formula, system, method, remark, result
c-Si, "O_Si center, 1×10²⁰ cm⁻³ neutral defects, oxygen relaxed off-site into a vacancy–interstitial-like configuration", PBEsol (partly with r²SCAN force constants) + T-matrix and Boltzmann transport, "the same calculation in r2SCAN missed its lab check; from a small supercell, whose images affect the defect strongly", ⟨τph-def⁻¹⟩ at 1 THz (mass difference only) 0.0059 ns⁻¹; ⟨τph-def⁻¹⟩ at 1.5 THz (mass difference only) 0.031 ns⁻¹; ⟨τph-def⁻¹⟩ at 2 THz (mass difference only) 0.11 ns⁻¹; ⟨τph-def⁻¹⟩ at 3 THz (mass difference only) 1.1 ns⁻¹; ⟨τph-def⁻¹⟩ at 4 THz (mass difference only) 6.2 ns⁻¹; ⟨τph-def⁻¹⟩ at 6 THz (mass difference only) 16 ns⁻¹
m-HfO2, "Co_i center, total magnetic moment 1 μB for q = +2 and 2 μB for q = +1", r²SCAN, "a lower electronic state was found; the host also self-traps holes; such barriers missed their lab check, and real ones can be far lower", classical barrier for hole capture at charge state +1 (configuration-coordinate diagram) 0.32 eV; Marcus barrier for hole capture in charge state +1 0.29 eV
saddle-point configuration for an inward O hop at the Cu(100) surface, "O at 1.7 at./nm², between its strongest binding sites on the surface and within 2.15 Å below it", rev-vdW-DF2, -, maximum host-atom displacement 0.68 Å; host strain energy E_strain 0.97 eV
non-crystalline In-Zn oxide of metal composition In:Zn = 1:3, "Zn atom (bonded to 4 O; 2.43 Å from the defect) at an O vacancy holding one H (charge -1; as H on metal; the missing O was bonded to 2 In and 2 Zn; nearest metals Zn at 1.8 Å, In at 2.0 Å, In at 2.3 Å, Zn at 2.4 Å and Zn at 3.3 Å)", HSE06 on r²SCAN geometries, "such values missed their lab check; a learned potential made the glass; it may ionize in a larger cell; metals trap two of the electrons, and in HSE06 such forms are almost never as stable as charge +1", electric quadrupole interaction constant C_Q(⁶⁷Zn) 27.7 MHz
dissociative electron attachment to gas-phase CF3CF2CHF2 producing CHF2CF2⁻ and CF3, "parent molecule: 1,1,1,2,2,3,3-heptafluoropropane", PBE0-D3(BJ)//ωB97X-D3(BJ), not checked against measurements, thermochemical threshold at 0 K 2.37 eV
"amorphous SiO2 with 4.1 OH per nm², carrying the product of O-H* + Mo(C6H6)2 → O-Mo(C6H6)(C6H6·H)*", "reaction Mo(C6H6)(C6H6·H)* + H2 → MoH(C6H6)* + C6H6·H2, 1.45 nm² supercell, gas pressure 10 Pa", transition-state theory on optB88-vdW//r²SCAN+rVV10, not checked against measurements; a lower path may exist; one patch of a glass that a learned potential made; the precursor's own reaction is doubtful; the saddle covers only part of the step; the slab has a lower form, base-10 logarithm of the unimolecular rate constant from the adsorbed state in s⁻¹ at 250 °C 1.5
aqueous Si(OCH3)2(CH2OC(O)(C(CH3)(=CH2)))-OCH3, before any attack on the bond shown by the dash, B3LYP-D4/C-PCM, -, Si(central)–O(leaving) bond length 1.630 Å
2H-phase WS2 (P63/mmc) with 2.08% P-for-S substitution (dopant concentration 7.7×10²⁰ cm⁻³), "ordered uncharged dopants in a bulk layered crystal, r2SCAN+rVV10-optimized lattice of the undoped material, spin-orbit effects ignored", LAK on r²SCAN+rVV10 geometries, not checked against measurements, no. of itinerant holes per dopant atom 1
cyclic C(CHCH3)CHCHCHCHCH adsorbed on the Mo(321) surface, -, RPBE//rev-vdW-DF2, the same calculation in rev-vdW-DF2 missed its lab check, E_form using CH4 gas and H2 gas as references 7.53 eV
β-phase Si3N4 (0001) surface with areal densities of 6.0 NH2/nm² and 6.0 NH/nm², "band of the rock of NH2 bonded to Si (one mode per cell) at the reacting site after the step N-H* + SiMe2(NMe2)2 → N-SiMe2(NMe2)* + HNMe2, computational cell 1.5 nm² in area", rev-vdW-DF2, such values missed their lab check in r2SCAN+rVV10; the product may have lower forms, ω_harm 887 cm-1
Zn(0001) substrate with a pseudomorphic Mo coating, 1 monolayer, r²SCAN+rVV10, -, "surface work function 5.60 eV; shortest distance between the first layer and substrate Zn atoms 2.76 Å; Bader charge q per atom, first atomic layer 0.04 e; abs(μ_spin) per atom (Hirshfeld, top layer) 0.00 μB; Ed − EF of the surface layer -0.27 eV"
InGaZnO4 (amorphous), "O atom (bonded to 2 In, 1 Ga and 1 Zn at 1.96 to 2.40 Å), pristine, quenched model 6", HSE06 on r²SCAN geometries, such values missed their lab check; a learned potential made the glass, ¹⁷O C_Q 2.93 MHz